DFT results

compound, symmetry, case, functional, result, experiment
β-CoAl, -, under an applied pressure of 3 GPa, DFT (r2SCAN), mean atomic volume 11.1 Å³ per atom, -
WMoO6, Amm2, under an applied pressure of 4.5 GPa, GLLB-SC, theoretical band gap 2.83 eV, -
FeCrSiGe, P21, under biaxial strain of +0.5% in the (100) plane, DFT (PBEsol), magnetic moment per atom 0.34 μB per atom, -
HfNb2TiC4, R3m, -, DFT (LDA), DOS within ~0.2 eV of EF 0.313 states/eV per atom, -
Na6Te5O, P31m, -, DFT (PBEsol), E_f -0.73 eV/atom, -
GaPN2O, Cm, under biaxial strain of +3% in the (001) plane, HSE06@PBE, theoretical lowest direct bandgap 4.587 eV, -
diamond cubic Si, Fd-3m, -, PBE0@PBE, theoretical band gap 1.73 eV, band gap 1.11 eV (indirect)
MgFeAu, Amm2, under an applied pressure of 5 GPa, DFT (PBE), mean atomic volume 15.4 Å³ per atom, -
GeSnN2, R-3m, -, r²SCAN+rVV10, single-crystal elastic constant C44 63.35 GPa; Hill-averaged Poisson ratio 0.294; longitudinal sound speed in the polycrystalline material 6.178 km/s; isotropic aggregate VS 3.339 km/s; Debye temperature from elastic wave velocities 473.9 K, -
SnO, -, two-dimensional structure, HSE06@PBE, theoretical band gap 3.92 eV, -
AlGaAs2, Pm, -, DFT (PBEsol), average electron effective mass 0.08 mₑ, -
Ni2AsSb, P-6m2, under an applied pressure of 8 GPa, DFT (PBE), DOS within ~0.2 eV of EF 0.458 states/eV per atom; Fermi-surface average of vF 6.214 10⁵ m/s, -